{"compound": "amorphous In-Ga-Zn-O (In:Ga:Zn = 5:1:3)", "system": "In atom (bonded to 6 O; 2.62 Å from the defect) at interstitial H (charge +1; as a hydroxyl; nearest metals Ga at 2.5 Å, In at 2.6 Å, In at 2.6 Å, In at 2.9 Å and In at 3.1 Å)", "method": "r2SCAN meta-GGA", "remark": "such values missed their lab check, which had only other elements; a learned potential made the glass", "C_Q(¹¹⁵In) [MHz]": -179, "quadrupolar asymmetry parameter ηQ": 0.81}
{"compound": "amorphous In-Zn oxide (In:Zn = 5:1)", "system": "In atom (with a share of the trapped electrons; neighbours O at 2.07, 2.26 and 2.28 Å; nearest metal In at 2.93 Å; 2.61 Å from the defect) at interstitial H (charge -1; as a hydroxyl; nearest metals In at 2.6 Å, In at 2.6 Å, In at 2.7 Å, Zn at 2.9 Å and In at 2.9 Å)", "method": "LAK on r²SCAN geometries", "remark": "such values missed their lab check, which had only other elements; a learned potential made the glass; it may ionize in a larger cell; metals trap two of the electrons, and in HSE06 such forms are almost never as stable as charge +1; includes a lasting rearrangement of the glass", "C_Q(¹¹⁵In) [MHz]": -435, "quadrupolar asymmetry parameter ηQ": 0.53}
{"compound": "amorphous In-Ga-Zn oxide (In:Ga:Zn = 3:2:1)", "system": "In atom (bonded to 5 O; 3.47 Å from the defect) at interstitial H (charge +1; as a hydroxyl; nearest metals Ga at 2.2 Å, Ga at 2.4 Å, Zn at 2.5 Å, In at 3.0 Å and In at 3.0 Å)", "method": "r2SCAN meta-GGA", "remark": "such values missed their lab check, which had only other elements; a learned potential made the glass; the sign means little, as η is near 1", "C_Q(¹¹⁵In) [MHz]": 190, "quadrupolar asymmetry parameter ηQ": 0.95}
{"compound": "amorphous In-Ga-Zn oxide (In:Ga:Zn = 2:1:3)", "system": "In atom (bonded to 6 O at 2.10 to 2.30 Å), defect-free, quenched sample 6", "method": "r²SCAN with semicore states", "remark": "such values missed their lab check, which had only other elements; a learned potential made the glass", "C_Q(¹¹⁵In) [MHz]": -110}
{"compound": "amorphous In-Zn oxide (In:Zn = 1:1)", "system": "In atom (bonded to 6 O; to 5 O without the defect; 2.84 Å from the defect) at interstitial H (charge +1; as a hydroxyl; nearest metals In at 2.6 Å, In at 2.7 Å, In at 2.8 Å, Zn at 3.0 Å and In at 3.1 Å)", "method": "r2SCAN meta-GGA", "remark": "such values missed their lab check, which had only other elements; a learned potential made the glass", "C_Q(¹¹⁵In) [MHz]": -183, "quadrupolar asymmetry parameter ηQ": 0.71}
{"compound": "amorphous In-Ga-Zn oxide (In:Ga:Zn = 3:1:1)", "system": "In atom (bonded to 6 O at 2.15 to 2.27 Å), defect-free, quenched sample 5", "method": "r²SCAN with semicore states", "remark": "such values missed their lab check, which had only other elements; a learned potential made the glass", "C_Q(¹¹⁵In) [MHz]": 219}
{"compound": "amorphous In-Ga oxide (In:Ga = 2:1)", "system": "In atom (bonded to 5 O; to 6 O without the defect; 2.57 Å from the defect) at an O vacancy (charge +2; the missing O was bonded to 3 In and 1 Ga; nearest metals In at 2.4 Å, Ga at 2.5 Å, In at 2.5 Å, In at 2.6 Å and Ga at 3.3 Å)", "method": "HSE06 on r²SCAN geometries", "remark": "such values missed their lab check, which had only other elements; a learned potential made the glass; includes a lasting rearrangement of the glass; the sign means little, as η is near 1", "C_Q(¹¹⁵In) [MHz]": 182}
{"compound": "amorphous In-Ga-Zn oxide (In:Ga:Zn = 4:1:1)", "system": "In atom (bonded to 6 O; 3.70 Å from the defect) at interstitial H (charge +1; as a hydroxyl; nearest metals In at 2.4 Å, In at 2.6 Å, In at 2.7 Å, Ga at 2.8 Å and Ga at 2.8 Å)", "method": "HSE06 on r²SCAN geometries", "remark": "such values missed their lab check, which had only other elements; a learned potential made the glass; includes a lasting rearrangement of the glass", "C_Q(¹¹⁵In) [MHz]": -220}
{"compound": "amorphous phase of InGaZnO4 (3 K/ps quench)", "system": "In atom (bonded to 4 O and 1 H; to 5 O without the defect; 1.88 Å from the defect) at an O vacancy holding one H (charge +1; as H on metal; the missing O was bonded to 1 In, 1 Ga and 1 Zn; nearest metals Zn at 1.8 Å, In at 2.0 Å, Ga at 2.5 Å, Ga at 3.3 Å and In at 3.7 Å)", "method": "LAK on r²SCAN geometries", "remark": "such values missed their lab check, which had only other elements; a learned potential made the glass", "C_Q(¹¹⁵In) [MHz]": -131}
{"compound": "amorphous In-Ga-O with In:Ga = 3:1", "system": "In atom (bonded to 6 O; 3.77 Å from the defect) at an O vacancy with one H 2.3 Å away (charge -1; as H on metal; the missing O was bonded to 3 In; the metals nearest to the vacant site are In at 1.3 Å, In at 2.0 Å, In at 2.5 Å, In at 3.7 Å and In at 3.8 Å)", "method": "LAK on r²SCAN geometries", "remark": "such values missed their lab check, which had only other elements; a learned potential made the glass; the structure isn't a minimum in HSE06; it may ionize in a larger cell; metals trap two of the electrons, and in HSE06 such forms are almost never as stable as charge +1", "C_Q(¹¹⁵In) [MHz]": -252}
{"compound": "amorphous In-Zn oxide (In:Zn = 2:1)", "system": "In atom (bonded to 5 O; 3.90 Å from the defect) at interstitial H (charge +1; as a hydroxyl; nearest metals Zn at 2.3 Å, In at 2.6 Å, In at 2.7 Å, In at 2.8 Å and In at 3.0 Å)", "method": "LAK on r²SCAN geometries", "remark": "such values missed their lab check, which had only other elements; a learned potential made the glass", "C_Q(¹¹⁵In) [MHz]": 201}
{"compound": "amorphous In-Ga-Zn-O (In:Ga:Zn = 2:3:1)", "system": "In atom (bonded to 5 O; to 6 O without the defect; 3.95 Å from the defect) at an O vacancy holding two H (charge +2; as one H on metal and a hydroxyl; the missing O was bonded to 1 In and 2 Ga; nearest metals Ga at 1.8 Å, In at 2.2 Å, Ga at 2.5 Å, Ga at 3.4 Å and Ga at 3.8 Å)", "method": "r2SCAN meta-GGA", "remark": "such values missed their lab check, which had only other elements; a learned potential made the glass", "C_Q(¹¹⁵In) [MHz]": -119, "quadrupolar asymmetry parameter ηQ": 0.76}
{"compound": "amorphous In-Ga-Zn-O (In:Ga:Zn = 1:1:2)", "system": "In atom (bonded to 5 O; 2.26 Å from the defect) at an O vacancy (charge +2; the missing O was bonded to 2 In and 2 Zn; nearest metals Zn at 1.8 Å, In at 2.3 Å, In at 2.3 Å, Zn at 2.8 Å and Ga at 3.3 Å)", "method": "HSE06 on r²SCAN geometries", "remark": "such values missed their lab check, which had only other elements; a learned potential made the glass", "C_Q(¹¹⁵In) [MHz]": 260}
{"compound": "amorphous In-Ga-O with In:Ga = 1:2", "system": "In atom (bonded to 6 O; 3.59 Å from the defect) at an O vacancy holding one H (charge +1; as H on metal; the missing O was bonded to 1 In and 2 Ga; nearest metals Ga at 1.8 Å, Ga at 1.9 Å, In at 2.1 Å, Ga at 3.0 Å and Ga at 3.3 Å)", "method": "HSE06 on r²SCAN geometries", "remark": "such values missed their lab check, which had only other elements; a learned potential made the glass", "C_Q(¹¹⁵In) [MHz]": -230}
{"compound": "amorphous-phase In2O3", "system": "In atom (bonded to 6 O; 2.62 Å from the defect) at an O vacancy with one H 2.1 Å away (charge -1; as H on metal; the missing O was bonded to 3 In; the metals nearest to the vacant site are In at 1.6 Å, In at 1.8 Å, In at 2.1 Å, In at 3.6 Å and In at 3.8 Å)", "method": "r2SCAN meta-GGA", "remark": "such values missed their lab check, which had only other elements; a learned potential made the glass; it may ionize in a larger cell; metals trap two of the electrons, and in HSE06 such forms are almost never as stable as charge +1", "C_Q(¹¹⁵In) [MHz]": -272, "quadrupolar asymmetry parameter ηQ": 0.56}
{"compound": "amorphous In-Zn oxide (In:Zn = 1:2)", "system": "In atom (bonded to 5 O; 3.73 Å from the defect) at an O vacancy (charge +2; the missing O was bonded to 2 In and 2 Zn; nearest metals Zn at 2.1 Å, Zn at 2.3 Å, In at 2.4 Å, In at 2.4 Å and Zn at 2.8 Å)", "method": "HSE06 on r²SCAN geometries", "remark": "such values missed their lab check, which had only other elements; a learned potential made the glass; includes a lasting rearrangement of the glass", "C_Q(¹¹⁵In) [MHz]": -157}
{"compound": "amorphous In-Ga-Zn oxide (In:Ga:Zn = 2:1:1)", "system": "In atom (bonded to 5 O; to 6 O without the defect; 2.85 Å from the defect) at interstitial H (charge -1; as a hydroxyl; nearest metals In at 2.4 Å, Ga at 2.5 Å, In at 2.8 Å, In at 2.8 Å and In at 3.2 Å)", "method": "LAK on r²SCAN geometries", "remark": "such values missed their lab check, which had only other elements; a learned potential made the glass; it may ionize in a larger cell; metals trap two of the electrons, and in HSE06 such forms are almost never as stable as charge +1; includes a lasting rearrangement of the glass", "C_Q(¹¹⁵In) [MHz]": -265}